r2SCAN run on AsOSiV in Pmma, no. 51 (remark: doubtful) finished: formation energy from the elements = -0.82 eV/atom
PBEsol run on GeTa in P63/mmc, no. 194 finished: formation energy from the elements = -0.20 eV/atom
PBEsol run on As2NbSb2Zr3 in P-6m2, no. 187 finished: formation energy from the elements = -0.87 eV/atom
rev-vdW-DF2 run on InNZn in P4/nmm, no. 129 finished: formation energy from the elements = 0.27 eV/atom
PBEsol run on LiBaOH in P4/nmm finished: formation energy from the elements = -1.59 eV/atom
r2SCAN run on Mn2Pt3Zn in P-3m1, no. 164 (remark: not the ground state) finished: formation energy from the elements = -0.64 eV/atom
RPA@r2SCAN run on HfWMn4 in F-43m finished: formation energy from the elements = -0.12 eV/atom
PET-MAD-S 1.6 (machine-learned potential) run on MgPb4SSe4 in I4/m finished: formation energy from the elements = -0.82 eV/atom
LDA run on ClO3RbU in P21/m, no. 11 (remark: doubtful: it includes the strain energy of another functional's geometry) finished: formation energy from the elements = -2.93 eV/atom
PBEsol run on GaO3Y in Pm-3m, no. 221 finished: formation energy from the elements = -2.55 eV/atom
PET-OMAD-S (machine-learned potential) run on AsAuPb in P213, no. 198 finished: formation energy from the elements = -0.01 eV/atom
rVV10 run on Si2HCl5 in P21/c finished: formation energy from the elements = -1.07 eV/atom
SOGGA run on Zr2TaNi4Si4 in Imm2 (remark: doubtful: it includes the strain energy of another functional's geometry) finished: formation energy from the elements = -0.92 eV/atom
HSE06 run on TlPbIBr2 in Cmc21 finished: formation energy from the elements = -0.97 eV/atom
PBEsol run on Au3PdSb6 in P3m1, no. 156 finished: formation energy from the elements = -0.08 eV/atom
MACE-MPA-0 (machine-learned potential) run on AlBi2O6Ru in R-3, no. 148 finished: formation energy from the elements = -1.61 eV/atom
LDA run on Bi2HgSn in Pm-3m, no. 221 (remark: doubtful: it includes the strain energy of another functional's geometry) finished: formation energy from the elements = 0.11 eV/atom
vdW-DF2 run on Ca2IrPdZn in Imm2 (remark: doubtful: it includes the strain energy of another functional's geometry) finished: formation energy from the elements = -0.74 eV/atom
PBEsol run on YPd5Al2 in I4/mmm finished: formation energy from the elements = -0.95 eV/atom
r2SCAN run on In3Mg2 in R-3m, no. 166 finished: formation energy from the elements = -0.09 eV/atom
PBEsol run on Be4Cd2Se3Te3 in P3m1, no. 156 finished: formation energy from the elements = -0.42 eV/atom
LDA run on K4O4Th in C2/m, no. 12 (remark: doubtful: it includes the strain energy of another functional's geometry) finished: formation energy from the elements = -2.36 eV/atom
r2SCAN run on AlGa2P3 in Cm, no. 8, Cm order with 50% unlike pairs finished: formation energy from the elements = -0.59 eV/atom
PBEsol run on Pb3SeTe2 in Immm, no. 71 finished: formation energy from the elements = -0.42 eV/atom
PET-OMat-S (machine-learned potential) run on RbK5P2 in P3m1 finished: formation energy from the elements = -0.21 eV/atom
LDA run on F5GaMg in C2/c, no. 15 (remark: doubtful: it includes the strain energy of another functional's geometry) finished: formation energy from the elements = -3.24 eV/atom
PBEsol run on InPd5Sb in P4/mmm, no. 123 finished: formation energy from the elements = -0.48 eV/atom
TM run on CN3NbTi3 in Amm2, no. 38 finished: formation energy from the elements = -1.49 eV/atom
PBEsol+D3(BJ)-ATM run on C2Hf3N in P-3m1, no. 164 finished: formation energy from the elements = -1.41 eV/atom
LDA run on Ag3Cd2AsO6 in C2/m (remark: doubtful: it includes the strain energy of another functional's geometry) finished: formation energy from the elements = -1.02 eV/atom
PBEsol run on CHfN3V3 in P4/mmm, no. 123 finished: formation energy from the elements = -1.03 eV/atom
r2SCAN run on CuK7O4 in Imm2, no. 44 finished: formation energy from the elements = -1.00 eV/atom